| Crystal | System | Functional | Remark | Result |
|---|---|---|---|---|
| aqueous cleavage of the Ge-Ge bond of Ge(OH)2-Ge on an edge of a ten-atom cage cut from germanium and capped with H, as on a (100) face (a cluster model of germanium) by HF2⁻ | 3 further explicit waters, etchant at 1 mol/L, associative path | r2SCAN-D4/SMD//B3LYP-D4 | this method missed its lab check | Gibbs energy change ΔG for forming the prereaction complex from the separated reactants at 25 °C 10.4 kJ/mol; ΔG_TS1 referenced to the separate reactants (Ge–F bond making and H transfer, T = 25 °C) 40.3 kJ/mol; ΔG(INT1, adduct) at 25 °C relative to separated reactants 32.4 kJ/mol; ΔG‡ measured from the separated reactants at 25 °C (TS2: Ge–Ge scission and H transfer) 97.3 kJ/mol; Gibbs energy of the 2nd intermediate with respect to the infinitely separated reactants at 25 °C (bond ruptured, new group attached to the centre) 85.5 kJ/mol; Gibbs free energy of TS3 (2 H transfers) relative to the separated reactants at 25 °C 93.6 kJ/mol |
| Si–Si bond oxidation in Si(SiH3)F2-SiH3 (Si cluster model) by aqueous HO2⁻ | 4 further explicit waters, etchant at 1 mol/L, multistep oxidation | LC-ωPBE-D3(BJ)/SMD//B3LYP-D4 | this method missed its lab check | Gibbs energy change ΔG for forming the prereaction complex from the separated reactants at 25 °C 21.4 kJ/mol; free energy of the adduct intermediate relative to the isolated reactants at 25 °C -42.6 kJ/mol; G(TS2) − G(separated reactants) for Si–O bond making, Si–Si and O–O bond breaking and H transfer at 25 °C 6.8 kJ/mol; Gibbs free energy change from the separated reactants to the product complex at 25 °C -583.3 kJ/mol |
| neutral Hf–O bond hydrolysis in Hf(OH)3–OHf(OH)3 (HfO2 cluster model) in water | no further explicit waters, etchant at 1 mol/L, hydrolysis | r2SCAN-D4/SMD//B3LYP-D4 | this method missed its lab check; includes the metal's uptake of water; the metal may hold too few waters; forms with a further bridge, which can be much lower, were left out | Gibbs energy change ΔG for forming the prereaction complex from the separated reactants at 25 °C -19.3 kJ/mol; Gibbs free energy of activation for Hf–O bond cleavage at 25 °C relative to the separated reactants 30.7 kJ/mol; Gibbs free energy change from the separated reactants to the product complex at 25 °C 27.8 kJ/mol |
| Al-N bond breaking by HF(aq) in AlN modeled as an Al(NH2)2(NH3)-NHAl(NH2)2(NH3) cluster | 3 further explicit waters, etchant at 1 mol/L, a path on which the metal first binds the new group | r2SCAN-D4/SMD//B3LYP-D4 | this method missed its lab check; includes the metal's uptake of water; the metal may hold too few waters; forms with a further bridge, which can be much lower, were left out | Gibbs energy change ΔG for forming the prereaction complex from the separated reactants at 25 °C -264.8 kJ/mol; ΔG‡(TS1) vs. separated reactants (Al–F formation, 25 °C) -220.2 kJ/mol; Gibbs free energy of the intermediate (bond intact, new non-water ligand on the metal) relative to the separated reactants at 25 °C -269.5 kJ/mol; Gibbs free energy of TS2 (Al–N bond cleavage) relative to the separated reactants at 25 °C -223.1 kJ/mol; Gibbs free energy change from the separated reactants to the product complex at 25 °C -284.0 kJ/mol |